Computed values

We ran Meep, on r2SCAN with the gap of HSE06 on huntite-type B4Ga3NdO12 and found that its wire-grid PER at 193 nm is -0.1 dB and its WGP transmission T (λ = 193 nm) is 96 %.
When CuN3Pr3 (P4/mmm) is calculated with Meep, on r2SCAN+rVV10, the wire-grid PER at 193 nm is 33.7 dB and the WGP transmission T (λ = 193 nm) is 26 %.
When BiNiSe (F-43m) is calculated with Meep, on r2SCAN+rVV10, the wire-grid PER at 193 nm is 13.1 dB and the WGP transmission T (λ = 193 nm) is 26 %.
We ran Meep, on r2SCAN on Co24Pt5 (I-43m) and found that its wire-grid PER at 193 nm is 11.6 dB and its WGP transmission T (λ = 193 nm) is 24 %.